We ran PBEsol on HSE06 geometries on a substitutional W dopant (W_C) in diamond (C) (+1 charge state, electron spin 1/2, approximately tetragonal (D2d) center) and found that its combined contribution of all carbon atoms to the net spin magnetisation is 0.35 electrons and its combined contribution of all tungsten atoms to the net spin magnetisation is 0.65 electrons.
When vanadium substituting for Si paired with a vacancy on the C sublattice in 4H-SiC (4H polytype, charge +1, spin 1, on the hexagonal site of C and the hexagonal site of Si, about C3v symmetry) is calculated with DD-PBE0 on HSE06 geometries, the combined contribution of all carbon atoms to the net spin magnetisation is 0.09 electrons, the combined contribution of all silicon atoms to the net spin magnetisation is 0.24 electrons and the combined contribution of all vanadium atoms to the net spin magnetisation is 1.67 electrons.